DFT results

| formula | symmetry | theory | result |
|---|---|---|---|
| orthorhombic Sc-Pd-Ag compound ScPd<sub>3</sub>Ag | #65 | r²SCAN | E<sub>compound</sub> − E<sub>competing</sub> phases 28 meV/atom |
| tetragonal ZrOS | P4/nmm | r2SCAN+rVV10 | E<sub>compound</sub> − E<sub>competing</sub> phases 8 meV/atom |
| monoclinic ZrCl<sub>4</sub> (zirconium tetrachloride) | #12 | r2SCAN+D4 | E<sub>compound</sub> − E<sub>competing</sub> phases 30 meV/atom |
| rhombohedral lithium nickel silicide (Li<sub>2</sub>NiSi) | #166 | r²SCAN | E<sub>compound</sub> − E<sub>competing</sub> phases -1 meV/atom; Fermi-level density of states 0.37 per eV per atom |
| BiHgI5 | P4/n | r2SCAN+rVV10 | E<sub>compound</sub> − E<sub>competing</sub> phases 55 meV/atom |
| NaSnBr3 | No. 173 | r2SCAN+rVV10 | E<sub>compound</sub> − E<sub>competing</sub> phases 48 meV/atom |
| cubic cesium rubidium magnesium hydride (CsRbMg<sub>2</sub>H<sub>6</sub>) | #225 | r²SCAN | E<sub>compound</sub> − E<sub>competing</sub> phases 37 meV/atom |
| tetragonal zirconium nickel silicide (ZrNi<sub>2</sub>Si<sub>2</sub>) | #139 | r²SCAN | E<sub>compound</sub> − E<sub>competing</sub> phases -43 meV/atom; Fermi-level density of states 0.51 per eV per atom |
| orthorhombic Co-Ni-Be compound Co<sub>2</sub>NiBe<sub>3</sub> | #63 | r²SCAN | E<sub>compound</sub> − E<sub>competing</sub> phases 0 meV/atom; Fermi-level density of states 0.41 per eV per atom |
| RbTlBaCr2O8 | R3m | r2SCAN+rVV10 | E<sub>compound</sub> − E<sub>competing</sub> phases -12 meV/atom |
| Ba2PbCl6 | Fmm2 | r²SCAN | E<sub>compound</sub> − E<sub>competing</sub> phases 14 meV/atom |
| orthorhombic lithium silver antimonide (LiAg<sub>2</sub>Sb) | #63 | r²SCAN | E<sub>compound</sub> − E<sub>competing</sub> phases 53 meV/atom; Fermi-level density of states 0.31 per eV per atom |
| tetragonal cesium lithium thallium chloride (Cs<sub>2</sub>LiTl<sub>2</sub>Cl<sub>5</sub>) | #119 | r2SCAN+rVV10 | E<sub>compound</sub> − E<sub>competing</sub> phases 27 meV/atom |
| orthorhombic Th<sub>2</sub>NiAs<sub>2</sub>Po<sub>4</sub> | #38 | r2SCAN+rVV10 | E<sub>compound</sub> − E<sub>competing</sub> phases 51 meV/atom; Fermi-level density of states 0.27 per eV per atom |
| monoclinic lithium zinc aluminum oxide (Li<sub>2</sub>ZnAl<sub>2</sub>O<sub>5</sub>) | #4 | r²SCAN | E<sub>compound</sub> − E<sub>competing</sub> phases 23 meV/atom |
| orthorhombic gold gallium phosphide (AuGaP<sub>4</sub>) | #20 | r²SCAN | E<sub>compound</sub> − E<sub>competing</sub> phases 82 meV/atom |
| tetragonal LuAsO<sub>4</sub> (lutetium arsenate) | #88 | r2SCAN+rVV10 | E<sub>compound</sub> − E<sub>competing</sub> phases -236 meV/atom |
| LiCu3Ga2 | P-3m1 | r²SCAN | E<sub>compound</sub> − E<sub>competing</sub> phases 33 meV/atom; Fermi-level density of states 0.20 per eV per atom |
| RbSbF6 | R-3 | r²SCAN | E<sub>compound</sub> − E<sub>competing</sub> phases -272 meV/atom |
| Sr3CaPd | Pm-3m | r²SCAN | E<sub>compound</sub> − E<sub>competing</sub> phases 53 meV/atom; Fermi-level density of states 0.65 per eV per atom |
| Cu2NbCl7 | P1 | r2SCAN+D4 | E<sub>compound</sub> − E<sub>competing</sub> phases 20 meV/atom |
| tetragonal Pd-Ag-Zn-In compound PdAg<sub>4</sub>Zn<sub>4</sub>In | #99 | r²SCAN | E<sub>compound</sub> − E<sub>competing</sub> phases 49 meV/atom; Fermi-level density of states 0.24 per eV per atom |
| orthorhombic mercury cadmium bromide (Hg<sub>2</sub>CdBr<sub>6</sub>) | #21 | r2SCAN+rVV10 | E<sub>compound</sub> − E<sub>competing</sub> phases 64 meV/atom |
| tetragonal cesium magnesium indium phosphide (Cs<sub>2</sub>Mg<sub>4</sub>In<sub>2</sub>P<sub>3</sub>) | #139 | r2SCAN+rVV10 | E<sub>compound</sub> − E<sub>competing</sub> phases 66 meV/atom; Fermi-level density of states 0.25 per eV per atom |
| RbF2 | I4/mmm | r2SCAN+rVV10 | E<sub>compound</sub> − E<sub>competing</sub> phases 39 meV/atom |
| cubic cadmium aluminum oxide (Cd<sub>2</sub>Al<sub>3</sub>O<sub>6</sub>) | #217 | r²SCAN | E<sub>compound</sub> − E<sub>competing</sub> phases 64 meV/atom |
| orthorhombic lithium silver mercury iodide (LiAgHgI<sub>4</sub>) | #16 | r²SCAN | E<sub>compound</sub> − E<sub>competing</sub> phases 6 meV/atom |
| monoclinic Cu<sub>2</sub>Al<sub>2</sub>Si<sub>3</sub>P<sub>7</sub> | #5 | r²SCAN | E<sub>compound</sub> − E<sub>competing</sub> phases 22 meV/atom; Fermi-level density of states 0.40 per eV per atom |
| WOBr3 | C2/m | r²SCAN | E<sub>compound</sub> − E<sub>competing</sub> phases -11 meV/atom; atomization energy per atom 4.06 eV atom⁻¹ |
| orthorhombic K<sub>4</sub>H<sub>3</sub>(OH) | #38 | rev-vdW-DF2 | E<sub>compound</sub> − E<sub>competing</sub> phases 13 meV/atom |
| trigonal magnesium zinc fluoride (Mg<sub>2</sub>ZnF<sub>6</sub>) | #150 | r²SCAN | E<sub>compound</sub> − E<sub>competing</sub> phases 19 meV/atom |
| hexagonal strontium platinum carbide (SrPtC<sub>3</sub>) | #191 | r²SCAN | E<sub>compound</sub> − E<sub>competing</sub> phases -20 meV/atom; Fermi-level density of states 0.30 per eV per atom |